Computed values

Calculations on the (100) face of InPtMg (space group I4mm, No. 107) (5.2 Å film) with DFT-r2SCAN yield an average nearest-neighbor distance of 2.710 Å, a vertical distance between the film's topmost and bottommost nuclei of 3.980 Å and a closest atom–atom distance of 2.667 Å.
Calculations on the (101) face of Al2Cu4Y (space group I4/mmm, No. 139) (4.0 Å film) with DFT (LDA) yield an electron work function of 4.8 eV.
With DFT-HSE06, we obtain for a substitutional lead impurity at the indium site in InO (space group I4/mmm, No. 139) (5.56% Pb) (remark: doubtful: a missing or small moment may come from starting with too little spin, or none) a M_tot per cell of 0.000 Bohr magnetons and a highest spin moment of any atom of 0.000 Bohr magnetons.
With DFT-HSE06, we obtain for TaCoAl5 (space group P4/mmm) a DOS within ~0.4 eV of E_F of 0.361 states/eV per atom.
Measurements on CdAuRbS2 (orthorhombic) find a band gap of 2.81 eV. With DFT-PBEsol, we obtain for CdAuRbS2 (space group Pcca, No. 54) a calculated E_g of 1.9 eV.
With DFT-HSE06, we obtain for a substitutional phosphorus impurity at the selenium site (site 3 of 3) in Zn5Mg3S5Se3 (space group Pm, No. 6) (1 in 6) (remark: doubtful: it includes the strain energy of another functional's geometry) a substitution energy E_sub of 2.8 eV.
Calculations on Sn substituting for Al (site 3 of 4) in GaAl2N2P (space group P1) (1 in 8) with r2SCAN+SOC (remark: doubtful: it includes the strain energy of another functional's geometry) yield a substitution energy E_sub of 3.4 eV.
With TM, we obtain for the (100) face of FeBaP (space group P4/nmm, No. 129) (5.7 Å film) a DOS within ~0.2 eV of E_F of 0.847 states/eV per atom, a spin polarisation of the electronic states near the Fermi level of -21.48 % and a highest spin moment of any atom of 2.249 Bohr magnetons.